{"compound": "amorphous Ga-Zn mixed oxide with a molar Ga-to-Zn ratio of 1:5", "system": "sample 1, generated by quenching, no defect introduced", "method": "r2SCAN ΔSCF", "remark": "such values missed their lab check; a learned potential made the glass", "average O 1s − Ga 2p core-level binding energy difference minus that of crystalline β-Ga₂O₃ [eV]": -0.06, "shift in the average binding-energy separation (O 1s minus Zn 2p) with respect to crystalline ZnO [eV]": -0.13}
{"compound": "amorphous In-Ga oxide (In:Ga = 3:1)", "system": "defect-free", "method": "r2SCAN ΔSCF", "remark": "such values missed their lab check; a learned potential made the glass", "change in the mean binding-energy difference O 1s less Ga 2p (relative to crystalline β-Ga2O3, mean over 4 quenched samples) [eV]": -0.41, "change in the mean binding-energy difference O 1s less Ga 2p (relative to crystalline β-Ga2O3, lowest of 4 quenched samples) [eV]": -0.47, "change in the mean binding-energy difference O 1s less Ga 2p (relative to crystalline β-Ga2O3, highest of 4 quenched samples) [eV]": -0.34, "1-standard-deviation spread of the change in the mean oxygen 1s minus gallium 2p binding energy difference over 4 quenched samples [eV]": 0.07, "change in the mean binding-energy difference O 1s less In 3d (relative to crystalline In2O3, mean over 4 quenched samples) [eV]": -0.03, "change in the mean binding-energy difference O 1s less In 3d (relative to crystalline In2O3, lowest of 4 quenched samples) [eV]": -0.09}
{"compound": "amorphous mixed oxide of indium, gallium and zinc in the atomic proportions 4:2:3", "system": "defect-free", "method": "HSE06 ΔSCF on r2SCAN geometries", "remark": "such values missed their lab check; a learned potential made the glass", "change in the mean binding-energy difference O 1s less Ga 2p (relative to crystalline β-Ga2O3, mean over 6 quenched samples) [eV]": -0.32, "change in the mean binding-energy difference O 1s less Ga 2p (relative to crystalline β-Ga2O3, lowest of 6 quenched samples) [eV]": -0.39, "change in the mean binding-energy difference O 1s less Ga 2p (relative to crystalline β-Ga2O3, highest of 6 quenched samples) [eV]": -0.21, "1-standard-deviation spread of the change in the mean oxygen 1s minus gallium 2p binding energy difference over 6 quenched samples [eV]": 0.07, "change in the mean binding-energy difference O 1s less In 3d (relative to crystalline In2O3, mean over 6 quenched samples) [eV]": 0.07, "change in the mean binding-energy difference O 1s less In 3d (relative to crystalline In2O3, lowest of 6 quenched samples) [eV]": -0.04}